Simulation summary

r2SCAN+rVV10 run on antipolar orthorhombic (Pbca) ZrO2 with Mg on 6.25% of the cation sites and Mo on 6.25% of the cation sites, stress-free, one quasi-random Zr28Mg2Mo2O64 cell finished: average Bader charge per Mg atom = 1.78 e, average Bader charge per Zr atom = 2.69 e, average Bader charge per Mo atom = 2.86 e, average Bader charge per O atom = -1.32 e